Computed values

Q: What does r2SCAN+D4 give for CuCdGaS3 in Cm?
A: The ΔE_f is -0.8 eV atom⁻¹.

Task: estimate the DFT-HSE06 result for Sc6Zr2Ag in P-62m (remark: doubtful: it includes the strain energy of another functional's geometry).
Answer: ΔE_f -0.1 eV atom⁻¹